[r²SCAN] Ti2Bi5O12 in C2/m: density = 8.28 g/cm³, energy above competing phases = 62 meV/atom, cohesive energy = 4.76 eV/atom, states at Fermi level = 0.10 per eV per atom
[r2SCAN+rVV10] Ag2InBS4 in I-4: bulk modulus = 76 GPa